{"compound": "low-density a-InGaZnO4 (ρ = 5.53 g/cm³)", "system": "O atom (neighbours Zn at 1.93 Å (which has 4 O), Zn at 2.01 Å (4 O), In at 2.17 Å (5 O), In at 2.43 Å (5 O)), quenched, defect-free, sample ID 1, 1 eV broadening applied, energy calibrant: measured ZnO peak", "method": "LAK with a full core hole on r²SCAN geometries", "remark": "not checked against measurements; a learned potential made the glass", "O K-edge absorption intensity at the top of peak 1 of 2 (as a cross section) [Mb]": 0.93, "O K-edge XAS intensity at the top of peak 2 of 2 (as a cross section) [Mb]": 0.54}